Simulation summary

Compound	Space group	System	Theory	Remark	Result
beta-lithium aluminide	Fd-3m, no. 227	-2% uniaxial strain along [110]	r²SCAN	-	density of states within about 0.2 eV of the Fermi level 0.135 states/eV per atom; energy relative to the unstrained cell 2.015 meV/atom; uniaxial stress, positive in tension -2.192 GPa
trigonal MgGeP2 (magnesium germanium diphosphide)	P3m1, no. 156	-	AM05	doubtful	density of states within about 0.2 eV of the Fermi level 0.190 states/eV per atom
rhombohedral Li3Al2	R-3m, no. 166	-	r²SCAN	-	density of states within about 0.2 eV of the Fermi level 0.182 states/eV per atom
rhombohedral TaSiB2	R-3m, no. 166	on the lattice of TaSiC2	r²SCAN	-	density of states within about 0.2 eV of the Fermi level 0.446 states/eV per atom; mean Fermi velocity 6.444 10⁵ m/s; Drude plasma energy (mean over directions) 7.687 eV; Drude plasma energy (in the basal plane) 7.787 eV; Drude plasma energy (along c) 7.484 eV; resistivity times mean free path, ρλ (mean over directions) 6.126 10⁻¹⁶ Ω m²
γ-zirconium monohydride	P4_2/mmc, no. 131	+0.75% shear strain between [001] and [100]	revPBE	-	density of states within about 0.2 eV of the Fermi level 0.538 states/eV per atom; mean Fermi velocity 3.081 10⁵ m/s; energy relative to the unstrained cell 0.116 meV/atom; shear stress 0.369 GPa
TiAg	P4/nmm	-	r²SCAN	-	density of states within about 0.2 eV of the Fermi level 0.548 states/eV per atom; mean Fermi velocity 4.173 10⁵ m/s; Drude plasma energy (mean over directions) 3.980 eV; Drude plasma energy (in the basal plane) 4.329 eV; Drude plasma energy (along c) 3.169 eV; resistivity times mean free path, ρλ (mean over directions) 13.65 10⁻¹⁶ Ω m²
hexagonal Ag3Rh	P-6m2, no. 187	-	DFT-LDA	-	density of states within about 0.2 eV of the Fermi level 0.727 states/eV per atom; mean Fermi velocity 4.621 10⁵ m/s
cubic Cu3Pt	Fm-3m, no. 225	-	GGA-PBEsol	-	density of states within about 0.2 eV of the Fermi level 0.320 states/eV per atom; mean Fermi velocity 7.543 10⁵ m/s; Drude plasma energy (mean over directions) 6.501 eV; resistivity times mean free path, ρλ (mean over directions) 9.288 10⁻¹⁶ Ω m²
rock salt zirconium(IV) carbide	Fm-3m, no. 225	+2.25% biaxial strain in the (001) plane	r²SCAN	-	density of states within about 0.2 eV of the Fermi level 0.132 states/eV per atom; Drude plasma energy (mean over directions) 3.211 eV; Drude plasma energy (in the basal plane) 3.226 eV; Drude plasma energy (along c) 3.182 eV; resistivity times mean free path, ρλ (mean over directions) 32.95 10⁻¹⁶ Ω m²; resistivity times mean free path, ρλ (in the basal plane) 32.40 10⁻¹⁶ Ω m²
tetragonal HfZr2TiN4	P4/mmm, no. 123	-	PW91	-	density of states within about 0.2 eV of the Fermi level 0.383 states/eV per atom
trigonal CoAgAl3	P3m1, no. 156	on the lattice of CoCuAl3	GGA-PBEsol	-	density of states within about 0.2 eV of the Fermi level 0.243 states/eV per atom; Drude plasma energy (mean over directions) 4.856 eV; Drude plasma energy (in the basal plane) 5.277 eV; Drude plasma energy (along c) 3.878 eV; resistivity times mean free path, ρλ (mean over directions) 15.39 10⁻¹⁶ Ω m²; resistivity times mean free path, ρλ (in the basal plane) 12.96 10⁻¹⁶ Ω m²
alpha-elemental tin	Fd-3m, no. 227	+0.8% biaxial strain in the (110) plane	r2SCAN+SOC	-	density of states within about 0.2 eV of the Fermi level 0.044 states/eV per atom